Crystal & Space group & Case & Functional & Calculated energy gap [eV] \\
\hline
TaAu & #123 & - & HSE06 hybrid DFT & 0.00 \\
carbon diselenide & #136 & pressure: 2 GPa & B3LYP & 2.56 \\
ordered Rb$_{0.5}$K$_{0.5}$HI$_2$ & #97 & under uniaxial strain of +1.5% in the [100] direction & HSE06 hybrid DFT & 4.67 \\
ScZr$_4$TiSi$_4$ & #83 & - & PBEsol+DMFT & 0.00 \\
C$_3$H$_6$Te & #14 & - & DD-r2SCANH & 2.25 \\
PbMg$_4$Se$_2$Te$_3$ & #119 & - & HSE06 hybrid DFT & 1.94 \\
ordered Si$_{0.5}$Sn$_{0.5}$ & #194 & - & WC & 0.00 \\
Ti$_5$Mo$_4$Al & #123 & - & v2-sregTM & 0.00 \\
Cd3Hg2Se4Te & R3m & - & HISS+SOC & 0.33 \\
CH$_5$NO$_2$ & #7 & pressure: 1 GPa & HSE06+D3 & 6.45 \\
Sc$_6$WO$_{12}$ & #148 & -1.2% equibiaxial strain in (0001) & DSH & 5.50 \\
SrPtSb$_2$O$_6$ & #146 & - & DFT-LDA & 1.24 \\